crystal & case & theory & remark & ¹⁷O QCC (C_Q) [MHz] \\
\hline
InGaZnO$_{4}$ (amorphous, low density, 4.75 g/cm³) & O atom (bonded to 2 In and 2 Zn at 1.91 to 2.15 Å), non-defective cell, melt-quench realization 1 & r²SCAN with semicore states & such values missed their lab check; a learned potential made the glass & 1.18 \\